Calculated properties

When an O atom (bonded to 3 In and 1 Zn at 2.09 to 2.28 Å) in amorphous ternary oxide containing indium and zinc in a mole ratio of 5 to 1 (defect-free, melt-quenched sample 2) is calculated with HSE06 on r²SCAN geometries (remark: such values missed their lab check; a learned potential made the glass; the sign means little, as η is near 1), the ¹⁷O quadrupolar coupling constant C_Q is -1.99 MHz.
We ran HSE06 on r²SCAN geometries on an O atom (bonded to 3 Ga at 1.84 to 1.94 Å) (the lower in coupling of 2 such) in amorphous-phase Ga₂O₃ (defect-free, melt-quenched sample 4) (remark: such values missed their lab check; a learned potential made the glass) and found that its ¹⁷O quadrupolar coupling constant C_Q is 5.86 MHz.
We ran r²SCAN on an O atom (bonded to 1 In, 1 Ga and 2 Zn; 2.76 Å from the defect) at an O vacancy (charge 0; the missing O was bonded to 1 In, 1 Ga and 2 Zn; nearest metals In at 1.7 Å, Zn at 1.9 Å, Zn at 2.1 Å, Ga at 2.6 Å and In at 3.3 Å) in amorphous-phase InGaZnO₄ (remark: such values missed their lab check; a learned potential made the glass) and found that its ¹⁷O quadrupolar coupling constant C_Q is -3.52 MHz and its EFG tensor asymmetry is 0.49.
When an O atom (bonded to 2 In, 1 Ga and 1 Zn; 3.23 Å from the defect) at interstitial H (charge +1; as a hydroxyl; nearest metals Zn at 2.3 Å, In at 2.6 Å, In at 2.6 Å, Zn at 2.6 Å and In at 3.0 Å) in non-crystalline In–Ga–Zn oxide with [In]:[Ga]:[Zn] = 4:2:3 is calculated with r²SCAN (remark: such values missed their lab check; a learned potential made the glass; the structure isn't a minimum in HSE06; includes a lasting rearrangement of the glass), the ¹⁷O quadrupolar coupling constant C_Q is -3.70 MHz and the EFG tensor asymmetry is 0.48.
When an O atom (bonded to 2 In and 1 Zn; to 2 In and 2 Zn without the defect; 2.80 Å from the defect) at an O vacancy holding two H (charge 0; as two H on metals; the missing O was bonded to 1 In, 1 Ga and 2 Zn; nearest metals In at 1.9 Å, Zn at 2.4 Å, Zn at 2.4 Å, Ga at 2.7 Å and Zn at 3.4 Å) in non-crystalline In–Ga–Zn oxide with [In]:[Ga]:[Zn] = 1:1:2 is calculated with LAK on r²SCAN geometries (remark: such values missed their lab check; a learned potential made the glass; includes a lasting rearrangement of the glass), the ¹⁷O quadrupolar coupling constant C_Q is 3.27 MHz.
We ran LAK on r²SCAN geometries on an O atom (bonded to 2 In and 2 Zn at 2.01 to 2.25 Å) in non-crystalline In–Ga–Zn oxide with [In]:[Ga]:[Zn] = 3:1:1 (defect-free, melt-quenched sample 4) (remark: such values missed their lab check; a learned potential made the glass) and found that its ¹⁷O quadrupolar coupling constant C_Q is 3.67 MHz.
When an O atom (bonded to 3 In; 3.53 Å from the defect) at an O vacancy (charge 0; the missing O was bonded to 1 In, 1 Ga and 2 Zn; nearest metals Ga at 1.8 Å, Zn at 1.9 Å, Zn at 2.4 Å, In at 2.5 Å and In at 3.4 Å) in non-crystalline In–Ga–Zn oxide with [In]:[Ga]:[Zn] = 3:1:2 is calculated with HSE06 on r²SCAN geometries (remark: such values missed their lab check; a learned potential made the glass), the ¹⁷O quadrupolar coupling constant C_Q is 4.96 MHz.
When an O atom (bonded to 2 In and 2 Zn; 3.12 Å from the defect) at an O vacancy holding one H (charge +1; as H on metal; the missing O was bonded to 1 Ga and 2 Zn; nearest metals Ga at 1.8 Å, Zn at 2.0 Å, Zn at 2.3 Å, Zn at 2.9 Å and Zn at 3.2 Å) in non-crystalline In–Ga–Zn oxide with [In]:[Ga]:[Zn] = 5:1:3 is calculated with LAK on r²SCAN geometries (remark: such values missed their lab check; a learned potential made the glass), the ¹⁷O quadrupolar coupling constant C_Q is -2.57 MHz.
We ran LAK on r²SCAN geometries on an O atom (bonded to 2 In and 1 Zn; 3.16 Å from the defect) at an O vacancy (charge 0; the missing O was bonded to 4 Zn; nearest metals Zn at 1.7 Å, Zn at 1.8 Å, Zn at 2.0 Å, Zn at 2.1 Å and Zn at 2.8 Å) in non-crystalline In–Ga–Zn oxide with [In]:[Ga]:[Zn] = 1:1:4 (remark: such values missed their lab check; a learned potential made the glass) and found that its ¹⁷O quadrupolar coupling constant C_Q is 3.14 MHz.
We ran LAK on r²SCAN geometries on an O atom (bonded to 3 In and 1 Zn; 3.08 Å from the defect) at interstitial H (charge -1; as H on metal; nearest metals In at 1.9 Å, In at 2.0 Å, Zn at 3.1 Å, Zn at 3.3 Å and Zn at 3.5 Å) in non-crystalline In–Ga–Zn oxide with [In]:[Ga]:[Zn] = 2:1:2 (remark: such values missed their lab check; a learned potential made the glass; usually not the lowest form at this charge; includes a lasting rearrangement of the glass) and found that its ¹⁷O quadrupolar coupling constant C_Q is -1.59 MHz.
When an O atom (bonded to 4 Zn; 3.15 Å from the defect) at an O vacancy (charge +2; the missing O was bonded to 1 Ga and 3 Zn; nearest metals Zn at 1.9 Å, Zn at 2.4 Å, Ga at 2.8 Å, Zn at 3.0 Å and Zn at 3.1 Å) in non-crystalline In–Ga–Zn oxide with [In]:[Ga]:[Zn] = 1:3:6 is calculated with LAK on r²SCAN geometries (remark: such values missed their lab check; a learned potential made the glass), the ¹⁷O quadrupolar coupling constant C_Q is 3.27 MHz.
We ran r²SCAN on an O atom (bonded to 1 In, 1 Ga and 2 Zn; 2.97 Å from the defect) at an O vacancy holding one H (charge +1; as H on metal; the missing O was bonded to 1 Ga and 2 Zn; nearest metals Ga at 1.9 Å, Zn at 2.0 Å, Zn at 2.8 Å, Zn at 3.0 Å and Zn at 3.3 Å) in non-crystalline In–Ga–Zn oxide with [In]:[Ga]:[Zn] = 2:1:1 (remark: such values missed their lab check; a learned potential made the glass; the sign means little, as η is near 1) and found that its ¹⁷O quadrupolar coupling constant C_Q is 2.63 MHz and its EFG tensor asymmetry is 0.96.